Calculations on the aqueous cleavage of the Si-O bond of Si(OH)F2-OH by HF with HCl (3 further explicit waters, etchant at 1 mol/L, its parts already together, associative path) with ωB97M-V/SMD//B3LYP-D4 (remark: this method missed its lab check) yield a Gibbs free energy barrier at 25 °C (largest rise from the reactants or any preceding minimum) of 39.7 kJ mol⁻¹ and a lg(k/s⁻¹) per bond from Eyring theory at 25 °C and c(preassociated etchant) = 1 mol/L of 5.8.

With r2SCAN+rVV10, we obtain for a Ti atom (in I2Ti; bonded to 2 I, and to 3 Si and 3 Ni of the surface) of reacted TiI4 (split into I2Ti (on Ni and Si), I (on Si) and I (on Ni)) on bare NiSi(010), in the setting Pnma, whose b is the shortest axis (coverage 0.89 per nm²) (remark: the thin slab distorts; the surface is metastable, as it has a lower form; other products may be lower) a smallest bond length d(Ti–I) of 2.68 Å, a largest bonded Ti–I distance of 2.78 Å, a d_min(Ti_ads–Si_surf) of 2.41 Å, a length of the longest bond from titanium to surface silicon of 2.82 Å, a d_min(Ti_ads–Ni_surf) of 2.77 Å and a length of the longest bond from titanium to surface nickel of 2.98 Å.

With r2SCAN on r2SCAN+rVV10 geometries, we obtain for HfS2 (P-3m1) with 4.17% of the Hf sites occupied by V (6.2×10²⁰ cm⁻³) (layered bulk, periodic dopants (q = 0), undoped r2SCAN+rVV10 cell, w/o SOC) (remark: not checked against measurements) an average energy of the lowest minority-spin V d-like level in the conduction band referenced to the VBM of 1.83 eV, a lower edge of the lowest minority-spin V d band in the conduction band relative to the VBM of 1.58 eV, an upper band edge of the lowest minority-channel V d state in the conduction band relative to the VBM of 1.98 eV, an occupation of the lowest V d level in the conduction band in the minority-spin channel of 0.0 % and a localisation on the V atom of the lowest minority-spin V d band in the conduction band of 41 %.

Calculations on a Si atom (in Cl3Si; bonded to 3 Cl, and to Pt of the surface) of the adsorbed product of the step SiCl4 → SiCl3* + Cl* on bare Pt(111) (coverage 0.94 per nm²) with PBEsol ΔSCF on r2SCAN+rVV10 geometries (remark: not checked against measurements; the program warned about the relaxation's electronic state; the product may have lower forms) yield a work-function-corrected Si 2p3/2 binding energy shift vs. Si with 4 bonded Cl neighbours in SiCl4 vapour (Φ of the adsorbate-free surface added) of -2.82 eV.